Calculated properties

1. the gas-phase ion-pair formation e⁻ + InMe2(iPr-amd) → InMe2⁺ + iPr-amd⁻ + e⁻, iPr-amd: N,N'-diisopropylacetamidinato: r2SCAN-D4//ωB97X-D3(BJ) (remark: not checked against measurements) thermochemical threshold energy at 0 K 7.62 eV
2. gas-phase dissociative ionization e⁻ + As(NEtMe)2(OH) → As(NEtMe)(OH)⁺ + NEtMe + 2 e⁻: r2SCAN-D4//ωB97X-D3(BJ) (remark: not checked against measurements) thermochemical threshold energy at 0 K 8.46 eV
3. gas-phase dissociative electron attachment e⁻ + Hf(OMe)4(OMe2) → Hf(OMe)3(OMe2)⁻ (as loosely held pieces) + OCH3: r2SCAN-D4//ωB97X-D3(BJ) (remark: not checked against measurements) thermochemical threshold energy at 0 K 4.87 eV
4. gas-phase dissociative electron attachment e⁻ + Co(MeCp)H → Co(MeCp)⁻ + H: CCSD(T)//ωB97X-D3(BJ) (remark: not checked against measurements) thermochemical threshold energy at 0 K 2.17 eV
5. gas-phase dissociative electron attachment e⁻ + SnCpMe3 → SnCpMe2⁻ + CH3: r2SCAN-D4//ωB97X-D3(BJ) (remark: not checked against measurements) thermochemical threshold energy at 0 K 0.57 eV
6. gas-phase dissociative ionization e⁻ + Ti(SiH3)(NMe2)3 → Ti(SiH3)(NMe2)2⁺ (rearranged) + NMe2 + 2 e⁻: r2SCAN-D4//ωB97X-D3(BJ) (remark: not checked against measurements; a ground state's spin is unsure) thermochemical threshold energy at 0 K 9.77 eV
7. the gas-phase dissociative ionization e⁻ + Cr(C6H6)(CO)3 → Cr(C6H6)(CO)2 + CO⁺ + 2 e⁻: ωB97M-V//ωB97X-D3(BJ) (remark: not checked against measurements; the double hybrid and the other functionals disagree; a ground state's spin is unsure) thermochemical threshold energy at 0 K 15.97 eV
8. electron-attachment-induced CO loss from gas-phase Cr(CO)4(PH3) giving Cr(CO)3(PH3)⁻: r2SCAN-D4//ωB97X-D3(BJ) (remark: not checked against measurements; the double hybrid and the other functionals disagree) thermochemical threshold energy at 0 K 0.42 eV